Simulation summary

Crystal; Space group; System; Functional; Remark; Result
H2_ads + Br_ads -> HBr_ads + H_ads on Al3Ti(110) (Al-terminated); -; -; r²SCAN+rVV10//rev-vdW-DF2; not checked against measurements; reaction energy with each species adsorbed separately 1.19 eV
rock salt GaN with Zn on 4.17% of the cation sites and Ta on 2.08% of the cation sites; -; stress-free, one quasi-random Ga45Zn2TaN48 cell; r²SCAN; the same calculation in r2SCAN+rVV10 missed its lab check; energy difference from the wurtzite phase, E − E_wurtzite 886.1 meV per formula unit
pristine tungsten (100) surface; -; one impact of a neutral 15 eV He atom, normal incidence, impact parameters 1.86 and 1.99 Å to two top-layer W atoms, slab at 0 K, depth measured from the topmost host atom, positive inward; r²SCAN molecular dynamics; one trajectory, not a mean; "kinetic energy of the projectile at t = 17.4 fs 6.37 eV; kinetic energy of the projectile at t = 20.8 fs 6.10 eV; kinetic energy of the projectile at t = 22.8 fs 0.26 eV; kinetic energy of the projectile at t = 30.5 fs 3.89 eV; kinetic energy of the projectile at t = 41.7 fs 9.17 eV; kinetic energy of the projectile at t = 50.5 fs 10.99 eV"
β-Si3N4; P63/m; substitutional manganese on the silicon site, 1 × 10^20 defects per cm^3, each with charge -2 and 5 unpaired electrons, no phonon scattering by free carriers; PBEsol (partly with r²SCAN force constants) + T-matrix and Boltzmann transport; "the same calculation in r2SCAN missed its lab check on dopants that give free carriers; leaves out scattering by the defect's spin or reorientation; this method makes the pure crystal's conductivity far too high"; "mode-averaged phonon scattering rate at 2 THz due solely to defect-induced mass disorder 0.16 ns⁻¹; mode-averaged phonon scattering rate at 3 THz due solely to defect-induced mass disorder 1.1 ns⁻¹; mode-averaged phonon scattering rate at 4 THz due solely to defect-induced mass disorder 3.0 ns⁻¹; mode-averaged phonon scattering rate at 6 THz due solely to defect-induced mass disorder 30 ns⁻¹; mode-averaged phonon scattering rate at 8 THz due solely to defect-induced mass disorder 37 ns⁻¹; mode-averaged phonon scattering rate at 12 THz due solely to defect-induced mass disorder 32 ns⁻¹"